DFT results

SrCu2O2 (I41/amd) / GW (G0W0@r2SCAN) / theoretical largest Eg near the Fermi energy 2.508 eV / theoretical energy gap between occupied and unoccupied states 2.508 eV [expt.: band gap = 3.2 eV (p-type)]
Pb7Se3Te4 (Cm), neutral Te-on-Pb antisite defect (site 7 of 7), supercell size: 42 atoms, reference: pure elements / HSE06 hybrid DFT (remark: doubtful: it includes the strain energy of another functional's geometry) / defect formation energy 2.28 eV
Ta2Bi4O11 (P-1), P replacing O (site 4 of 11), 1 out of 22 / DFT-LDA / total magnetization of the cell 1 Bohr magnetons / largest atomic spin magnetic moment 0.502 Bohr magnetons
VWIrRh5 (Amm2) / rev-vdW-DF2 (remark: doubtful: it includes the strain energy of another functional's geometry) / alloy formation enthalpy from the Amm2 parent compounds W2IrRh5 and V2IrRh5 -3.447 meV atom⁻¹
VCl2I (Cmcm) / r2SCAN meta-GGA / theoretical band-gap energy 0.00 eV
SnTi2NbS8 (C2), freestanding sheet, 3 monolayers / HSE06+D3(BJ) / theoretical band-gap energy 0.00 eV
Zr3HfSiC2 (Cmcm) / HSE06 hybrid DFT / mean atomic volume 15.9 Å³/atom
InCu5 (100) (Cmmm), d_slab = 7.6 Å / EV93 (remark: doubtful) / density of states within about 0.2 eV of the Fermi energy 0.343 states/eV per atom